DFT results

formula, space group, case, functional, remark, cell volume per atom [A^3/atom]
magnesium cadmium zinc oxide MgCdZn2O4, R3m, biaxially strained by +2% in the (11-20) plane, DFT-PBEsol, -, 13.1
La2Ti2HfZrPt4, C222, -, HSEsol+SOC, -, 21.4
Li2ZnSiS4, I-4, -, DFT-PBEsol, -, 19.1
zinc titanium fluoride ZnTiF6, Fm-3m, pressure: 4 GPa, vdW-DF2, -, 15.0
Mn2CoPt2Ni intermetallic, P4mm, -, DFT-r2SCAN, not the ground state, 13.6
tantalum vanadium silicide TaV2Si6, C222, -, DFT-PBEsol, -, 13.2
V2Cu3Pd3 intermetallic, Fmmm, -, DFT-HSE06, -, 14.3
CdRhSi2, P4/nmm, -, DFT-PBEsol, -, 15.7